DFT results

| crystal | space group | theory | result |
|---|---|---|---|
| Li7TaO6 | P1 | DFT (r2SCAN) | formation energy -2.4 eV atom⁻¹ |
| HfTeO5 | P21/c | DFT (r2SCAN) | net spin moment 0.0 μB per atom |
| Sr2Zn2Al | Immm | RPA on RPBE's orbitals, for r²SCAN's lowest face | surface formation energy calculated within the random-phase approximation (RPA) 0.65 J m-2 |
| Ag16Hg8CrSi7O32 | P1 | DFT (r2SCAN) | bulk modulus 63 GPa |